Formula; Case; Method; Remark; net GPC (Ru, 200 °C) [atoms/nm²]; net GPC (Ru, 300 °C) [atoms/nm²]
thermal atomic layer deposition of ruthenium on Ru(0001) from CpRu(CO)2CH3 followed by CH3CH2I and then H2; doses: 10 Pa for 2 s then 100 Pa for 10 s then 100 Pa for 10 s, with 5 s purges; a mean-field microkinetic model on rev-vdW-DF2 (worse than guessing on published processes); "this model missed its lab check; the model has no sink for the precursor's carbon, so any that stays limits growth; no growth of Ru, with solid C favoured; that may be false, as this functional puts deposition too far uphill"; 0.00; 0.00